Calculations on Na$_{2}$CdS$_{2}$ (Ibam) with r2SCAN+rVV10 yield a total magnetic moment per atom of 0.0 Bohr magnetons per atom.
Calculations on Bi$_{2}$MoO$_{6}$ (Cmce) with r2SCAN+rVV10 yield a total magnetic moment per atom of 0.0 Bohr magnetons per atom.
With r2SCAN+rVV10, we obtain for Cu$_{2}$SnTe$_{3}$ (Imm2) a total magnetic moment per atom of 0.0 Bohr magnetons per atom.
Calculations on ThTa2O7 (Imma) with r2SCAN meta-GGA yield a total magnetic moment per atom of 0.0 Bohr magnetons per atom.
Calculations on NbB (Fm$\bar{3}$m) with r2SCAN meta-GGA yield a total magnetic moment per atom of 0.0 Bohr magnetons per atom.
Calculations on La$_{2}$AuSi$_{3}$ (Fmmm) with r2SCAN meta-GGA yield a total magnetic moment per atom of 0.0 Bohr magnetons per atom.
With optB86b-vdW, we obtain for LaSbOSe2 (P4/nmm) a total magnetic moment per atom of 0.0 Bohr magnetons per atom.
Calculations on MnOCl (P21/m) with r2SCAN+rVV10 yield a total magnetic moment per atom of 0.0 Bohr magnetons per atom.
With r2SCAN meta-GGA, we obtain for UFe₄Al₈ (I4/mmm) (remark: the magnetic order is undecided) a total magnetic moment per atom of 0.2 Bohr magnetons per atom.
Calculations on LaGeI (P$\bar{3}$m1) with rev-vdW-DF2 yield a total magnetic moment per atom of 0.0 Bohr magnetons per atom.
With r2SCAN+rVV10, we obtain for Y$_{3}$PTe$_{3}$ (P2$_{1}$/m) a total magnetic moment per atom of 0.0 Bohr magnetons per atom.
Calculations on Ag$_{2}$PbGeS$_{4}$ (Ama2) with HSE06 hybrid DFT yield a total magnetic moment per atom of 0.0 Bohr magnetons per atom.
With r2SCAN meta-GGA, we obtain for YPd$_{6}$Hg$_{5}$ (Cmmm) a total magnetic moment per atom of 0.0 Bohr magnetons per atom.
With r2SCAN meta-GGA, we obtain for ordered Li$_{2}$Mg$_{0.5}$Hg$_{0.5}$ (P$\bar{3}$m1) a total magnetic moment per atom of 0.0 Bohr magnetons per atom.
Calculations on Sc10In3Sb3 (P-62m) with r2SCAN meta-GGA (remark: the magnetic order is undecided) yield a total magnetic moment per atom of 0.1 Bohr magnetons per atom.
With r2SCAN meta-GGA, we obtain for Ce$_{3}$Rh$_{4}$Si$_{4}$ (Immm) (remark: the magnetic order is undecided) a total magnetic moment per atom of 0.2 Bohr magnetons per atom.
With r2SCAN meta-GGA, we obtain for Ir$_{3}$Sn$_{7}$ (Im$\bar{3}$m) a total magnetic moment per atom of 0.0 Bohr magnetons per atom.
With r2SCAN meta-GGA, we obtain for HfZr$_{2}$N$_{3}$ (P$\bar{3}$m1) a total magnetic moment per atom of 0.0 Bohr magnetons per atom.
With r2SCAN+U, we obtain for CuNiPdO$_{4}$ (Imma) (remark: the magnetic order is undecided) a total magnetic moment per atom of 0.0 Bohr magnetons per atom.
Calculations on La$_{2}$Cu$_{2}$Ag (Cmmm) with r2SCAN meta-GGA yield a total magnetic moment per atom of 0.0 Bohr magnetons per atom.
Calculations on CoPSe (Pbca) with DFT (PBEsol) yield a total magnetic moment per atom of 0.0 Bohr magnetons per atom.
With r2SCAN meta-GGA, we obtain for Lu$_{2}$Rh$_{9}$B$_{6}$ (P6/mmm) a total magnetic moment per atom of 0.0 Bohr magnetons per atom.
Calculations on Lu$_{3}$Ni$_{6}$Si$_{2}$ (Im$\bar{3}$m) with r2SCAN meta-GGA yield a total magnetic moment per atom of 0.0 Bohr magnetons per atom.
With r2SCAN+rVV10, we obtain for La4Ga2O9 (P21/c) a total magnetic moment per atom of 0.0 Bohr magnetons per atom.